With HSE06, we obtain for a substitutional In impurity at the Hf site next to an O-site vacancy in baddeleyite-type HfO$_{2}$ (charge -2, spin 1/2, on the O site with 3 Hf at a mean 2.08 Å, about C1 symmetry, nucleus: In with 3 O at 2.17 to 2.36 Å, part of the defect, 3.06 Å from the atom with the most spin) a spin density integrated over the atom's Voronoi cell of 0.048 electrons, a net s-electron spin within the atom's projector augmented-wave sphere of -0.011 electrons, a p-projected spin magnetization within the atom's PAW sphere of 0.015 electrons and a d-orbital spin population in the atom's PAW sphere of 0.004 electrons.
With ωB97M-V//ωB97X-D3(BJ), we obtain for the ionizing electron–Ta(SH)$_{4}$ collision producing Ta(SH)$_{3}$ + SH⁺ + 2e in the gas phase (remark: not checked against measurements; a ground state's spin is unsure) a 0 K thermochemical threshold energy of 14.05 eV.
Calculations on the reaction Hf(MeCp)2Me(OMe) → Hf(MeCp)2(OMe)* + Me* (Hf(MeCp)2Me(OMe) = methoxo(methyl)bis(methylcyclopentadienyl)hafnium) on amorphous Al$_{2}$O$_{3}$ surface bearing 7.2 OH groups per nm² (surface cell area 2.22 nm², p = 10 Pa) with transition-state theory on r2SCAN+rVV10 (remark: this method missed its lab check on sticking probabilities; includes a rearrangement of the surface; one patch of a glass that a learned potential made; other bonds change too; the product can fall back, so it assumes a further step that takes 1 s; the slab has a lower form; with estimated vibrations) yield a base-10 logarithm of the per-site net rate in s⁻¹ at 150 °C, assuming no competing reactions of -9.9, a base-10 logarithm of the per-site net rate in s⁻¹ at 250 °C, assuming no competing reactions of -11.6, a base-10 logarithm of the per-site net rate in s⁻¹ at 350 °C, assuming no competing reactions of -12.7 and a base-10 logarithm of the per-site net rate in s⁻¹ at 450 °C, assuming no competing reactions of -13.5.
Calculations on H$_{3}$PO$_{4}$-assisted hydrolysis of the Si–N bond in the silicon nitride cluster model Si(NHSiH$_{3}$)$_{2}$F-NHSiH$_{3}$ in aqueous solution (3 extra explicit H2O, [etchant] = 1 M, associative pathway) with ωB97M-V/C-PCM//B3LYP-D4 (remark: this method missed its lab check; the change with temperature is unreliable; ωB97M-V's Si-N barriers are far below those from measured etch rates) yield a log10 k (Eyring, per bond, k in s⁻¹, 80 °C, 1 M etchant) of 2.8 and a log10 k (Eyring, per bond, k in s⁻¹, 160 °C, 1 M etchant) of 2.4.
With ωB97M(2)//PBE0-D3(BJ), we obtain for the gas-phase reaction WO2(NMe2)2 → WO2H(NMe2) + MeN=CH2 (remark: not checked against measurements) a Δ‡H at 298 K (one step) of 209.7 kJ/mol.
With HISS, we obtain for missing O atom with F added, near the boundary of amorphous Al$_{2}$O$_{3}$ on amorphous InGaZnO$_{4}$ (0.7 angstroms inside the InGaZnO$_{4}$ (amorphous) from interface 2) (remark: one site in one model; not checked against measurements) a binding energy with respect to atomic F (positive = exothermic binding), q = +1 → +1 of 7.62 eV.
Calculations on gaseous HBr (name: hydrogen bromide) with binary-encounter-Bethe (BEB) theory on Hartree-Fock orbitals with an ωB97M-V threshold (remark: not checked against measurements) yield a total electron ionization (EI) cross-section maximum of 4.60 Å² and a peak position of the electron-impact ionization cross section of 62 eV.
With r2SCAN ΔSCF, we obtain for a Zn atom (neighbours O at 1.89, 1.91 and 1.92 Å; nearest metal Zn at 2.85 Å; 2.32 Å from the defect) at an O vacancy (charge +2; the missing O was bonded to 1 In, 1 Ga and 1 Zn; nearest metals In at 2.2 Å, Zn at 2.3 Å, Ga at 2.8 Å, Zn at 3.1 Å and Zn at 3.4 Å) in amorphous In-Ga-Zn oxide (In:Ga:Zn = 1:1:4) (remark: not checked against measurements; a learned potential made the glass; without the cell's charged background, about 0.2 eV higher per unit of positive charge) a Zn 2p core-level binding energy shift relative to the Zn average in the defect-free film of 0.87 eV.